Computed values

compound & symmetry & theory & remark & surface energy [J/m2] \\
\hline
GaGe$_8$As(101) & Imm2 & r²SCAN & may be polar & 1.06 \\
CaZn$_3$O$_4$(210) & Pmn2$_1$ & r²SCAN & - & 0.99 \\